Simulation summary

TiSr3GeO7 (I4mm) was studied in MACE-MPA-0+D3(BJ) (machine-learned potential) (remark: without LO-TO splitting), where its maximum zone-center phonon frequency (no LO-TO splitting) equals 661 cm-1.
Al5Ru4Ge (Cmmm) was studied in DFT (PBEsol), where its formation energy per atom equals -0.59 eV per atom.
cubic perovskite VPbO3 was studied in DFT-LDA (remark: doubtful: it includes the strain energy of another functional's geometry), where its formation energy per atom equals -2.26 eV per atom.
Within DFT-LDA, Sn2Ni2Np (I4/mmm) is found to have an average DOS within approximately ±0.4 eV of the Fermi level of 2.644 states/eV per atom, a spin polarization P close to the Fermi level of 26.00 % and a largest atomic spin magnetic moment of 3.761 μB.
Within hybrid DFT (HSE06), GaCsTe2 (Ama2) (strained +1.5% in shear between [100] and [001]) is found to have an effective mass of electrons of 0.74 m_e.
Within PET-MAD-S 1.6 (machine-learned potential), Si6CSn4Ge (P1) (-0.5% biaxial strain parallel to (010)) is found to have a strain energy per atom of 0.588 meV per atom and an average in-plane stress (σ_xx + σ_yy)/2 (tensile > 0) of -0.806 GPa.
Within MACE-MPA-0 (machine-learned potential), BiAs2Te3 (P-3m1) (remark: doubtful: it includes the strain energy of another functional's geometry) is found to have a formation energy per atom of -0.08 eV per atom.
Within hybrid DFT (HSE06), Bi2NiMn6 (P-62m) (remark: not the ground state; doubtful: it relaxed to a cell whose proportions differ from the given one's by over 8%) is found to have an average DOS within approximately ±0.2 eV of the Fermi level of 0.249 states/eV per atom, a spin polarization P close to the Fermi level of 4.60 % and a largest atomic spin magnetic moment of 4.486 μB.
Within SevenNet-l3i5 (machine-learned potential), Hf5MoCo4 (P4/mmm) is found to have a wavenumber of the lowest-lying optical phonon at the Brillouin zone centre (negative if imaginary) of 23.07 cm-1.
C3H6N10Te3 (P1) (2 GPa) was studied in r2SCAN+D3(BJ), where its lattice constant a equals 3.884 angstrom, its unit-cell edge length b equals 7.869 angstrom, its c-axis lattice parameter equals 8.754 angstrom, its ρ equals 3.604 g/cm3 and its mean nearest-neighbor separation equals 1.354 angstrom.
Within PET-OMat-S (machine-learned potential), La3RhS2 (I4/mmm) is found to have a wavenumber of the lowest-lying optical phonon at the Brillouin zone centre (negative if imaginary) of 58.81 cm-1.
Within rSCAN, CdNa2Br4 (Cmmm) is found to have an effective mass of electrons of 0.39 m_e.